Simulation summary

r²SCAN+rVV10 gives AuHgK2Cl6 (No. 12) a calculated lowest direct bandgap of 0.69 eV and a calculated band-gap energy (incl. SOC) of 0.64 eV.

r²SCAN gives Cu5As (No. 67) a σ_abs/V for a small spherical nanoparticle in water at λ = 400–700 nm of 17 μm²/μm³ and a σ_abs/V for a small spherical nanoparticle in water at λ = 700–1350 nm of 3.3 μm²/μm³.

r²SCAN predicts that Cs3Cu2F7 (I4/mmm) has an atomic volume of 17.2 Å³ per atom.

r²SCAN gives Pt2Pr3 (No. 148) a Bader volume averaged over Pr sites of 24.1 Å3 and a Bader volume averaged over Pt sites of 31.9 Å3.